DFT (r2SCAN) run on cubic Fr2AgInCl6 (No. 225), neutral missing Cl atom (V(Cl)), supercell of 40 atoms (remark: doubtful: the moment doesn't fit the electron count, so bands are partly filled on this k-mesh) finished: total magnetic moment per cell = 0.750 μB, maximum spin magnetic moment on a single atom = 0.205 μB
DFT-PBEsol run on ZrPd2Al5 (I4/mmm), (100) surface, 10.2 Å film finished: WF = 4.5 eV